formula; symmetry; system; method; remark; result
Ge5SiN8; I-4; -; PET-OMat-S (machine-learned potential); -; formation energy -0.21 eV/atom
CeCu2LaSn2; P-3m1, No. 164; (11-20)-plane biaxial strain: +3%, cell clamped out of plane; PBE; doubtful; "density of states within about 0.2 eV of the Fermi level 1.672 states/eV per atom; energy relative to the unstrained cell 18.98 meV/atom"